compound & space group & theory & result \\
\hline
TlAgSO₄ & P6₃ & r²SCAN & formation energy -1.16 eV/atom \\
TlHg₂AlBr₄ & P1 & r2SCAN+rVV10 shifted to the HSE06 gap & refractive index at long wavelengths 2.24; electronic permittivity 5.00; refractive index at 589 nm 2.43; birefringence at long wavelengths 0.179; birefringence at 589 nm 0.314; onset of direct absorption at 1 per μm 2.73 eV \\
KIrCl₆ & F4̄3m & r2SCAN+rVV10 & unscreened plasma energy of free electrons 1.42 eV; lowest plasmon 0.67 eV; width of clear window above plasmon 0.00 eV; sunlight absorbed by an opaque piece 86 %; daylight through a 10 nm film 95 %; mean interband ε2 from 800 to 2500 nm 2.7 \\
SrNiCmO₄ & I4mm & r2SCAN+U & site moments (Ni) 1.19 μB; site moments (Cm) 6.36 μB \\
Ra₃MnNb₂O₉ & P3̄m1 & r2SCAN+U & nearest neighbours (Nb–O) 1.93 Å; nearest neighbours (Mn–O) 2.22 Å; nearest neighbours (Ra–O) 2.93 Å \\
RbTlRuBr₆ & P312 & r2SCAN+rVV10 & quadrupole coupling size (Br) 226 MHz; highest NQR line (Br) 119 MHz \\
Pa₅PuN₆ & C2/m & r²SCAN & volume 15.1 Å³/atom \\
Ba₄AuSb₂ & R3̄m & r2SCAN+rVV10 & mean Bader charge (Ba) 1.22 e; mean Bader charge (Au) -1.09 e; mean Bader charge (Sb) -1.89 e \\
TaNb2Si2 & P4/mbm & r²SCAN & mean Bader basin volume (Ta) 16.7 Å³; mean Bader basin volume (Nb) 14.6 Å³; mean Bader basin volume (Si) 16.5 Å³ \\
KGdSiTe₄ & P2₁ & r2SCAN+rVV10 & energy above hull 10 meV/atom; cohesive energy 3.83 eV/atom; density 5.07 g/cm³; formation energy with spin-orbit coupling -0.956 eV/atom \\
Ca2Ir3Sn5 & Cmc21 & r²SCAN & formation energy -0.53 eV/atom \\
Na₃Al(BO₃)₂ & P3̄m1 & HSE06 & theoretical band gap 4.62 eV \\
C8H14I2N2 & Cmce & r2SCAN+SOC & valence spin splitting 0.00 meV; valence spin splitting coefficient α 0.00 eV Å; conduction spin splitting 0.00 meV; conduction spin splitting coefficient α 0.00 eV Å \\
Co₂VGe & Fm3̄m & r²SCAN & volume 11.7 Å³/atom \\
Pd7InBi2 & I4/mmm & r²SCAN & electrons per atom (filled shells, Bi 6s) 1.7; band centre from the Fermi level (filled shells, Bi 6s) -11.46 eV; electrons per atom (filled shells, Bi 6p) 3.1; band centre from the Fermi level (filled shells, Bi 6p) -3.64 eV \\
CrFeB₂ & Amm2 & r²SCAN & states at the Fermi level per eV per atom of its element (Cr 3d) 0.69; states at the Fermi level per eV per atom of its element (Fe 3d) 0.46; states at the Fermi level per eV per atom of its element (B 2p) 0.059 \\
SrCaPdO₃ & C2/m & r²SCAN & electron effective mass 0.50 m_e \\
HfTa4Fe5 & P4/mmm & r²SCAN & sizes of spin moments (with spin-orbit coupling, Hf) 0.30 μB; sizes of spin moments (with spin-orbit coupling, Ta) 0.33 μB; net spin moment (with spin-orbit coupling) 4.20 μB per formula unit \\
Sc₃Ir₂Ag & P4/mmm & r²SCAN & volume 17.7 Å³/atom \\
Mg₆Pb₂Ge & Immm & r²SCAN & electron effective mass 0.30 m_e \\
Mg₃AuN & Pm3̄m & r²SCAN & elastic constant (C11) 158 GPa; elastic constant (C12) 60.6 GPa; elastic constant (C44) 57.4 GPa \\
Tl₅ICl₈ & I4̄ & r2SCAN+rVV10 & energy above hull 77 meV/atom; cohesive energy 2.66 eV/atom; density 5.70 g/cm³; formation energy with spin-orbit coupling -0.908 eV/atom \\
RbVO(P₂O₇) & P2₁/c & r²SCAN & gap slope with pressure 54.9 meV/GPa; theoretical gap slope with log volume -1.14 eV; theoretical least direct gap slope with log volume -1.15 eV; hydrostatic bulk modulus 20.7 GPa \\
Ba2Ag3In5 & P-4m2 & r²SCAN & volume 27.9 Å³/atom \\